First-principles data

Formula  Case  Functional  Remark  EB(Mo 3d, with defect) − EB(Mo 3d, same atom without defect) [eV]  Mo 3d initial-state shift referenced to the same atom without the defect [eV]  Final-state (screening) contribution to the Mo 3d binding energy shift relative to the same atom in the defect-free structure [eV]
metal-insulator-metal stack (amorphous Al2O3, Mo(110) electrodes, O excess of 6.2 atoms/nm²)  Mo atom (bonded to 1 C at 2.18 Å, 1 O at 2.47 Å and 6 Mo at 2.54 to 3.19 Å; bonded to the added C; in the electrode's outer plane) at interstitial C (in the electrode's outer plane) in a stack  PBEsol ΔSCF on r2SCAN geometries  atoms' shifts narrowly missed their lab check; one small model of the interface; the stack has a lower, rebuilt form; includes a wider rearrangement of the stack  -0.08  -0.08  0.00
amorphous SiO2 between Mo(110) electrodes with 1.8 more O per nm²  Mo atom (bonded to 1 F at 2.14 Å, 1 O at 2.22 Å and 8 Mo at 2.65 to 3.17 Å; bonded to the added F; in the electrode's outer plane) at interstitial F (1.7 Å into the amorphous SiO2 from the electrode's outer plane) in a stack  PBEsol ΔSCF on r2SCAN geometries  atoms' shifts narrowly missed their lab check; one small model of the interface; the stack has a lower, rebuilt form  0.27  0.30  -0.03